PBEsol predicts that the (10-10) surface of Sc4PdCu2Ga in R-3m (6.6 Å film) has an E_surf of 1.58 J/m².

r2SCAN predicts that the (001) surface of Mn5Ga6 in Immm (5.9 Å film) has a nearest-neighbor distance averaged over all atoms of 2.611 angstrom, a height difference between the highest and lowest nuclei in the film of 4.850 angstrom and a shortest interatomic distance of 2.589 angstrom.

mTASK predicts that an In dopant on a Mg site in tetragonal Ca3Mg2Ag in P4/mmm (1-in-8 replacement) has a density of electronic states g(E) within roughly 0.4 eV on either side of the Fermi level of 0.577 states/eV per atom.

SCAN+rVV10 gives the neutral Sb vacancy (next to 2 Al and 2 Ga) in rhombohedral Ga4Al3Sb7 in R3 (28-atom supercell, referenced to the pure elements) (remark: doubtful: it includes the strain energy of another functional's geometry) a defect formation enthalpy ΔHf of 3.50 eV.

PBEsol predicts that rhombohedral Mg2Zn3S2Te3 (11-20) in R3m (8.4-Å-thick slab) has an EA of 3.52 eV.

optPBE-vdW predicts that monoclinic SrMg3SnN4 (010) in Cm (6.9-Å-thick slab) has an EA of 3.88 eV.

LDA predicts that hexagonal TiPtGa (11-20) in P6_3/mmc (6.5-Å-thick slab) has a calculated energy gap of 0.00 eV.

HSE06 predicts that a film, in (101) orientation, of WGe2 (≈12 Å thick, Ge → Al substitution at the outermost Ge sites) has a density of electronic states g(E) within roughly 0.2 eV on either side of the Fermi level of 0.414 states/eV per atom.

PBEsol gives RuCo2Ni3Al6 in Pmm2 a density of electronic states g(E) within roughly 0.4 eV on either side of the Fermi level of 0.458 states/eV per atom, a spin polarisation near the Fermi level of 0.52 % and a largest on-site spin moment of 0.093 Bohr magnetons.

PET-MAD-S 1.6 (machine-learned potential) predicts that cubic Fr2WBr6 in Fm-3m has a volume per atom of 34.9 A^3/atom.

r2SCAN predicts that tetragonal Mn3Fe3PtNi in P4mm has a cell parameter a of 3.793 angstrom, a lattice parameter c of 7.433 angstrom, a mass per unit volume of 9.103 g/cm^3, a nearest-neighbor distance averaged over all atoms of 2.615 angstrom and an avg. distance from Ni to its 12 NNs of 2.651 angstrom.

r2SCAN+rVV10 gives a neutral Ni vacancy (next to 10 Ni and 2 Ru) in RuNi8 in I4/mmm (27-atom cell, Ni-rich) a defect formation enthalpy ΔHf of 1.69 eV.

Experimentally, SnS2 (2H, P-3m1) has a band gap of 2.2 eV (indirect). DD-PBE0 predicts that SnS2 in Fd-3m has a calculated largest spacing between adjacent energy levels near the Fermi level of 2.182 eV and a calculated E_LUMO − E_HOMO of 2.182 eV.

HSE06+D3 gives a 2D slab of trigonal Lu2CAt2 in P-3m1 (2 monolayers) a calculated energy gap of 0.72 eV.

PBEsol gives trigonal Hf2CoCuGe2 in P3m1 a bulk modulus of 160 GPa.

PBEsol+U gives cubic BaSrUCoO6 in F-43m (remark: doubtful: it includes the strain energy of another functional's geometry) an excess enthalpy over a mechanical mixture of Fm-3m Ba2UCoO6 and Fm-3m Sr2UCoO6 of 3.228 meV/atom.

r2SCAN predicts that a film, in (100) orientation, of CaCo2P2 (roughly 8 angstroms thick, using the ordered phase's crystallographic axes, outermost calcium atoms replaced by barium) has a density of electronic states g(E) within roughly 0.2 eV on either side of the Fermi level of 0.671 states/eV per atom.

r2SCAN predicts that orthorhombic PdAg2 (001) in Pnma (13.6-Å-thick slab) has a density of electronic states g(E) within roughly 0.2 eV on either side of the Fermi level of 0.315 states/eV per atom.

PBEsol predicts that the (001) surface of YCu4P2 in P42/mnm (5.6 Å film) has a density of electronic states g(E) within roughly 0.2 eV on either side of the Fermi level of 0.342 states/eV per atom.

vdW-DF-C09 gives a 2D slab of monoclinic Mg2MnCl6 in C2/m (2 monolayers) a magnetic moment of 0.56 Bohr magnetons per atom.

PET-OMat-S (machine-learned potential) gives orthorhombic FePtMn2Ni4 in Amm2 a formation energy per atom of -0.12 eV per atom.

HSE06 predicts that a P dopant on a Ge site in orthorhombic ordered Sn0.125Ge0.125Si0.75 in Pmm2 (1-in-4 replacement) (remark: doubtful) has an energy of substitution of 0.47 eV.

HSE06+D3(BJ) predicts that a 2D slab of monoclinic WMo2S6 in Cm (1L) has an EA of 4.18 eV.

WC gives a film, in (101) orientation, of BaCo2N2 (≈8-Å-thick layer, indices in the ordered crystal's lattice basis) a vacuum work function of 2.84 eV.

r2SCAN+D3(BJ) predicts that a Gd dopant on an In site (site 1 of 2) in rhombohedral In3Te4 in R-3m (1-in-12 replacement) has an energy of substitution of -2.23 eV.

r2SCAN+SOC predicts that tetragonal W2RhCo in I4/mmm has a density of electronic states g(E) within roughly 0.4 eV on either side of the Fermi level of 0.548 states/eV per atom.

optB88-vdW predicts that monoclinic Ag2In3 (100) in C2/m (9.0-Å-thick slab) has a vacuum work function of 4.04 eV.

r2SCAN gives a N dopant on an O site (site 4 of 6) in monoclinic CdZn2O3 in Pm (4.17% N doping) a net spin magnetic moment per cell of 1 Bohr magnetons and a largest on-site spin moment of 0.592 Bohr magnetons.

MACE-MPA-0 (machine-learned potential) predicts that orthorhombic PdPtSi4 in Fdd2 has a transverse elastic wave velocity in the polycrystal of 2.786 km/s and a Debye temperature ΘD from the average sound velocity of 368.2 K.

PBEsol+D3(BJ) gives pyrite-type PbO2 (001) (8.1-Å-thick slab) an EA of 6.95 eV.

PET-MAD-S 1.6 (machine-learned potential) predicts that tetragonal Ta16Cu2Au2Al3Ga in I422 has a Voigt–Reuss–Hill shear modulus of 99.61 GPa, an isotropic Young's modulus in the Voigt–Reuss–Hill (VRH) scheme of 254.2 GPa, a highest phonon frequency at q = 0 for the cell used in the calculation of 439.1 cm⁻¹, an excess enthalpy over a mechanical mixture of P422 Ta8CuAuGa2 and P422 Ta8CuAuAl2 of -3.602 meV/atom, a Poisson's ratio from the Hill-averaged bulk and shear moduli of 0.276 and a polycrystalline P-wave velocity of 4.704 km/s.

HSE06 predicts that tetragonal Na3CrO4 (100) in I-42m (10.0-Å-thick slab) (remark: doubtful) has an EA of 3.72 eV.